Within r2SCAN+rVV10 shifted to the HSE06 gap, ZrSiTe4 (Cmc21) is found to have a refractive index at long wavelengths of 3.59, an electronic permittivity of 12.9, a refractive index at 589 nm of 4.07, a birefringence at long wavelengths of 0.467, a birefringence at 589 nm of 0.494 and an onset of direct absorption at 1 per μm of 1.20 eV.

RbLiU2S5 (I4/mcm, #140) was studied in r2SCAN shifted to the HSE06 gap, where its refractive index at long wavelengths equals 2.57, its electronic permittivity equals 6.62, its refractive index at 589 nm equals 2.75, its birefringence at long wavelengths equals 0.421, its birefringence at 589 nm equals 0.436 and its onset of direct absorption at 1 per μm equals 1.98 eV.

Within r2SCAN+U shifted to the HSE06 gap, Ga2VMoO6 (C2/c, #15) is found to have a refractive index at long wavelengths of 2.02, an electronic permittivity of 4.07, a refractive index at 589 nm of 2.13, a birefringence at long wavelengths of 0.074, a birefringence at 589 nm of 0.186 and an onset of direct absorption at 1 per μm of 2.32 eV.

half-Heusler LiMgP (F-43m, #216) was studied in r2SCAN shifted to the HSE06 gap, where its refractive index at long wavelengths equals 2.53, its electronic permittivity equals 6.41, its refractive index at 589 nm equals 2.72, its onset of direct absorption at 1 per μm equals 3.32 eV, its calculated onset above band gap equals 1.16 eV and its onset of direct absorption at 10 per μm equals 3.78 eV.

Y2Au5F21 (P2/c, #13) was studied in r2SCAN shifted to the HSE06 gap, where its refractive index at long wavelengths equals 1.65, its electronic permittivity equals 2.73, its refractive index at 589 nm equals 1.68, its birefringence at long wavelengths equals 0.077, its birefringence at 589 nm equals 0.084 and its Abbe number equals 38.

C10H12N2NiO6S2 (P-1, #2) was studied in r2SCAN+rVV10 shifted to the HSE06 gap, where its refractive index at long wavelengths equals 1.81, its electronic permittivity equals 3.28, its refractive index at 589 nm equals 1.85, its birefringence at long wavelengths equals 0.302, its birefringence at 589 nm equals 0.340 and its Abbe number equals 27.

Within r2SCAN+rVV10 shifted to the HSE06 gap, SrAcAlS4 (P21/m, #11) is found to have a refractive index at long wavelengths of 2.23, an electronic permittivity of 4.98, a refractive index at 589 nm of 2.31, a birefringence at long wavelengths of 0.045, a birefringence at 589 nm of 0.044 and a Abbe number of 20.

Within r2SCAN shifted to the HSE06 gap, K2Cu(SO4)2·6H2O (P21/c, #14) is found to have a refractive index at long wavelengths of 1.47, an electronic permittivity of 2.16, a refractive index at 589 nm of 1.48, a birefringence at long wavelengths of 0.008, a birefringence at 589 nm of 0.008 and a Abbe number of 98. When it is measured, the refractive index is 1.4864 (cyanochroite, at 589 nm, middle principal value) and the size of the birefringence is 0.0184 (monoclinic Tutton's salt, single crystal, at 589 nm).